Within r2SCAN meta-GGA, BaPtH₆ (R3̄m, No. 166) is found to have a ρ of 5.79 g/cc, an energy relative to competing phases of 75 meV per atom and an atomization energy per atom of 3.19 eV/atom.